Formula	Method	Remark	Result	experiment
hexagonal PtSn(10-11) on top of tetragonal BaAl2Te4(100)	r2SCAN+rVV10 with HSE06 band edges	this method failed a lab check: a barrier's change between two metals on one substrate	electron barrier 0.669 eV; hole barrier 1.34 eV	-
Cu(111) on Y2Si2O7(110) (thortveitite structure)	r2SCAN+rVV10 with HSE06 band edges	-	electron barrier 2.54 eV	-
Fm-3m Rh(100) on I41/a SrZnF4(001)	r2SCAN+rVV10 with HSE06 band edges	this method failed a lab check: a barrier's change between two metals on one substrate	electron barrier 1.91 eV; hole barrier 5.75 eV	-
SiGe(001)/Ti5Ge3 interface	r2SCAN with HSE06 band edges	-	electron barrier 0.569 eV; hole barrier 0.466 eV	-
Ni(111)/NaCl(110) (rock salt structure) interface	r2SCAN+rVV10 with HSE06 band edges	-	electron barrier 2.53 eV	-
face-centered cubic Ag(110) on top of orthorhombic PrScO3(001)	r2SCAN+rVV10 with HSE06 band edges	this method failed a lab check: a barrier's change between two metals on one substrate; 4f levels left out	electron barrier 3.36 eV; hole barrier 2.70 eV	-
cubic LaS(100) on top of tetragonal AgLaOS(102)	r2SCAN+rVV10 with HSE06 band edges	this method failed a lab check: a barrier's change between two metals on one substrate	electron barrier -0.0563 eV; hole barrier 2.45 eV	-
hexagonal SrAg5(10-10) on top of tetragonal ZnGa2Se4(100)	r2SCAN+rVV10 with HSE06 band edges	this method failed a lab check: a barrier's change between two metals on one substrate	electron barrier 1.02 eV; hole barrier 1.41 eV	-
Sn(100) on SiO2(100) (rutile structure)	r2SCAN+rVV10 with HSE06 band edges	-	electron barrier 2.05 eV	-
orthorhombic MoP2(010) on top of orthorhombic AgCu2PS4(110)	r2SCAN+rVV10 with HSE06 band edges	this method failed a lab check: a barrier's change between two metals on one substrate	electron barrier 1.67 eV; hole barrier 0.823 eV	-
ZnSe(110)/W interface	r2SCAN with HSE06 band edges	this method failed a lab check: a barrier's change between two contacts on one III–V crystal; this method failed a lab check: a barrier's change between two nitrides or other such compounds on Si or Ge	electron barrier 0.646 eV; hole barrier 1.64 eV	-
hexagonal Zr5Si3(0001) on top of hexagonal MnTe(0001)	r2SCAN+rVV10 with HSE06 band edges	this method failed a lab check: a barrier's change between two metals on one substrate	electron barrier 0.548 eV; hole barrier 0.517 eV	-
Ni(001)/LaScO3(100) (orthorhombic perovskite structure) interface	r2SCAN+rVV10 with HSE06 band edges	-	electron barrier 2.17 eV	-
pyrite-type PdAs2(100) on top of rhombohedral NaLuS2(10-14)	r2SCAN+rVV10 with HSE06 band edges	this method failed a lab check: a barrier's change between two metals on one substrate	electron barrier 1.65 eV; hole barrier 1.59 eV	-
Cu(110)/1L-WSSe (Se side down) contact	r2SCAN+rVV10 with HSE06 band edges	this method failed a lab check: a barrier's change between two contacts, against spectra	electron barrier 0.765 eV; hole barrier 1.16 eV	-
a-Al0.7Sc0.3O1.5 on top of GaN	r2SCAN with hybrid band edges	a learned potential made the glass; this method failed a lab check: barrier for electrons	electron barrier 2.31 eV	-
face-centered cubic Pt(110) on top of monoclinic CaGa4O7(110)	r2SCAN+rVV10 with HSE06 band edges	this method failed a lab check: a barrier's change between two metals on one substrate	electron barrier 1.38 eV; hole barrier 3.10 eV	-
Pmmn Cu3Al(001) on P4/nmm AgLaOS(103)	r2SCAN+rVV10 with HSE06 band edges	this method failed a lab check: a barrier's change between two metals on one substrate	electron barrier 0.690 eV; hole barrier 1.70 eV	-
face-centered cubic Ag(100) on top of half-Heusler YNiSb(100)	r2SCAN+rVV10 with HSE06 band edges	this method failed a lab check: a barrier's change between two metals on one substrate	electron barrier 0.237 eV; hole barrier 0.164 eV	-
face-centered cubic Au(110) on top of cubic GaAs(110)	r2SCAN+rVV10 with HSE06 band edges	this method failed a lab check: a barrier's change between two metals on one substrate	electron barrier 0.798 eV; hole barrier 0.508 eV	Au on GaAs: Schottky barrier for electrons 0.92 eV (single crystal, (110) face, n-type, clean surface, I/V), Schottky barrier for holes 0.5 eV (excess group-V element expected at interface)
tetragonal Nb3B2(110) on top of orthorhombic perovskite YScO3(100)	r2SCAN+rVV10 with HSE06 band edges	this method failed a lab check: a barrier's change between two metals on one substrate	electron barrier 1.93 eV; hole barrier 4.38 eV	-
TaC on InAlAs2(001)	r2SCAN with HSE06 band edges	this method failed a lab check: a barrier's change between two contacts on one III–V crystal; this method failed a lab check: a barrier's change between two nitrides or other such compounds on Si or Ge	electron barrier 0.612 eV; hole barrier 0.748 eV	-
tetragonal Mn2Au(110) on top of hexagonal CuI(10-10)	r2SCAN+rVV10 with HSE06 band edges	this method failed a lab check: a barrier's change between two metals on one substrate	electron barrier 1.53 eV; hole barrier 1.07 eV	-
cubic FeCo(110) on top of cubic CdS(110)	r2SCAN+rVV10 with HSE06 band edges	this method failed a lab check: a barrier's change between two metals on one substrate	electron barrier -0.201 eV; hole barrier 2.31 eV	-
hexagonal Ti2AlC(0001) on top of orthorhombic LiC(112)	r2SCAN+rVV10 with HSE06 band edges	this method failed a lab check: a barrier's change between two metals on one substrate	electron barrier 0.605 eV; hole barrier 4.04 eV	-
HfSi on CdTe(110)	r2SCAN with HSE06 band edges	this method failed a lab check: a barrier's change between two contacts on one III–V crystal; this method failed a lab check: a barrier's change between two nitrides or other such compounds on Si or Ge	electron barrier 0.275 eV; hole barrier 0.968 eV	-
Fm-3m Co(100) on P63mc AlN(10-10)	r2SCAN+rVV10 with HSE06 band edges	this method failed a lab check: a barrier's change between two metals on one substrate	electron barrier 2.91 eV; hole barrier 2.74 eV	-
a-PrYO3 on top of GaN	r2SCAN with hybrid band edges	a learned potential made the glass; this method failed a lab check: barrier for electrons; 4f levels left out	electron barrier 1.75 eV	-
a-Al2Sn2O7 on top of GaN	r2SCAN with hybrid band edges	a learned potential made the glass; this method failed a lab check: barrier for electrons	electron barrier -0.0960 eV	-
Ir(110)/1L-PtSe2 contact	r2SCAN+rVV10 with HSE06 band edges	the sheet didn't stay whole; this method failed a lab check: a barrier's change between two contacts, against spectra	electron barrier 1.06 eV; hole barrier 0.678 eV	-
α-Al(100) on top of orthorhombic Cs2S3(110)	r2SCAN+rVV10 with HSE06 band edges	this method failed a lab check: a barrier's change between two metals on one substrate	electron barrier 1.87 eV; hole barrier 0.547 eV	-
tetragonal ZrSiSe(001) on top of C54 RuAl2(101)	r2SCAN+rVV10 with HSE06 band edges	this method failed a lab check: a barrier's change between two metals on one substrate	electron barrier 0.630 eV; hole barrier -0.0360 eV	-